According to LAK on r2SCAN geometries, an O atom (bonded to 2 In, 1 Ga and 1 Zn; 2.99 Å from the defect) at an O vacancy (charge +2; the missing O was bonded to 2 In and 1 Ga; nearest metals In at 2.0 Å, Ga at 2.1 Å, Ga at 2.5 Å, In at 2.7 Å and Ga at 3.3 Å) in a-InGaZnO4 (cooling rate 3 K/ps) (remark: such values missed their lab check; a learned potential made the glass) has a quadrupole coupling C_Q of ¹⁷O of -2.25 MHz.
According to LAK on r2SCAN geometries, an O atom (bonded to 3 In; 3.99 Å from the defect) at interstitial H (charge -1; as a hydroxyl; nearest metals Ga at 2.4 Å, In at 2.7 Å, In at 2.8 Å, Ga at 2.8 Å and In at 3.0 Å) in a-In-Ga-O (cation ratio In:Ga = 2:1) (remark: such values missed their lab check; a learned potential made the glass; it may ionize in a larger cell; metals trap two of the electrons, and in HSE06 such forms are almost never as stable as charge +1) has a quadrupole coupling C_Q of ¹⁷O of -3.23 MHz.
According to r2SCAN with semicore states, an O atom (bonded to 1 In and 2 Ga at 1.79 to 2.34 Å) in amorphous In-Ga oxide (In:Ga = 1:5) (defect-free, quenched sample 8) (remark: such values missed their lab check; a learned potential made the glass) has a quadrupole coupling C_Q of ¹⁷O of 5.33 MHz.
According to HSE06 on r2SCAN geometries, an O atom (bonded to 1 In, 1 Ga and 2 Zn; 2.60 Å from the defect) at an O vacancy holding one H (charge -1; as H on metal; the missing O was bonded to 2 In and 1 Ga; nearest metals In at 2.0 Å, In at 2.1 Å, Ga at 2.1 Å, Zn at 2.7 Å and Zn at 3.2 Å) in amorphous multicomponent oxide with In, Ga and Zn cations in a mole ratio of 2:1:1 (remark: such values missed their lab check; a learned potential made the glass; it may ionize in a larger cell; metals trap two of the electrons, and in HSE06 such forms are almost never as stable as charge +1) has a quadrupole coupling C_Q of ¹⁷O of -3.47 MHz.